Calculated properties

According to LAK, ordered Sc₀.₅Al₀.₅N in R3m, No. 160 (+1.6% [1-100] uniaxial strain) (remark: doubtful) has an electron effective mass of 1.71 m_e.

At the r²SCAN level, LuVS4 in I41/amd shows an electron effective mass of 0.60 m_e.

According to PBE+D3(BJ), InAlP2 in P-4m2 (+0.8% biaxial strain in the (100) plane) has an electron effective mass of 0.32 m_e.

At the LDA level, indium(I) iodide in Cmcm, No. 63 (P = 1 GPa) shows an electron effective mass of 0.15 m_e.

At the PBEsol level, Al1 Ga2 P1 Sb2 in I-4m2, No. 119 shows an electron effective mass of 0.18 m_e.

At the PBEsol level, SrPbW2O8 in I-4 shows an electron effective mass of 1.42 m_e.

At the r²SCAN level, ferroelectric sodium nitrite (biaxially strained by +0.5% in the (010) plane) shows an electron effective mass of 2.66 m_e.

According to PBEsol, sodium telluride in Fm-3m, No. 225 (biaxially strained by -2.4% in the (001) plane, cell otherwise fixed) has an electron effective mass of 0.21 m_e.

At the r²SCAN level, Al1 B1 N2 in P-4m2, No. 115 (biaxially strained by +2% in the (110) plane) shows an electron effective mass of 0.40 m_e.

According to PBE+D3(BJ), wurtzite aluminum nitride in P6₃mc, No. 186 (P = 1.5 GPa) has an electron effective mass of 0.31 m_e.

At the PBEsol level, lanthanum oxytelluride in I4/mmm, No. 139 (remark: doubtful) shows an electron effective mass of 0.51 m_e.

At the LDA level, hexagonal Na3Sb in P63/mmc shows an electron effective mass of 0.07 m_e.

According to LAK, BaBe2N2 in I4/mcm (on the lattice of SrBe2N2) has an electron effective mass of 0.44 m_e.

According to SCAN, ordered Na₀.₂₅Li₀.₇₅Br in Pm-3m, No. 221 has an electron effective mass of 0.35 m_e.

According to WC, cubic gallium phosphide has an electron effective mass of 0.30 m_e. In experiments on it, the electron mass is 0.25 m_e (n-type, cyclotron mass, B along [100], pulsed-field cyclotron resonance).

According to PBEsol, ordered Sc₀.₅In₀.₅N in P-4m2, No. 115 has an electron effective mass of 0.27 m_e.

According to LDA, ScGaAlN₃ (scandium gallium aluminum nitride) in I4mm, No. 107 (+1.5% shear, axes [110] and [001]) (remark: doubtful) has an electron effective mass of 0.24 m_e.

According to LDA, beryllium chloride in P3₁21, No. 152 has an electron effective mass of 0.39 m_e.

At the PBEsol level, RbLiSe (rubidium lithium selenide) in P4/nmm, No. 129 (using the RbLiS cell parameters) shows an electron effective mass of 0.26 m_e.

According to rSCAN, C2 Hf1 Si1 in P3m1, No. 156 (+1% [1-100] uniaxial strain) has an electron effective mass of 0.35 m_e.

According to WC, As2 O1 Si2 in Cmc2₁, No. 36 has an electron effective mass of 0.38 m_e.

According to PW91, BeZnS₂ (beryllium zinc sulfide) in P-4m2, No. 115 (-0.5% [100] uniaxial strain) has an electron effective mass of 0.41 m_e.

According to PBEsol+D3, zinc-blende ZnS in F-43m (at 3 GPa) has an electron effective mass of 0.17 m_e. In the lab, ZnS (cubic, F-43m) at ambient pressure shows an electron mass of 0.34 m_e.

According to PBEsol, AlGaN2 in R-3m (on the lattice of ScGaN2) has an electron effective mass of 0.27 m_e.